Calculated properties

## scandium aluminate (ScAlO3) (R3), ordered R3 structure with 50% unlike-atom pairs
SevenNet-0 (machine-learned potential) results
transverse elastic wave velocity in the polycrystal: 4.823 km s⁻¹
θ_D^el: 737.2 K
experiment: ScAlO3 (perovskite, Pnma): transverse speed of sound 5.72 km/s (isotropic aggregate value)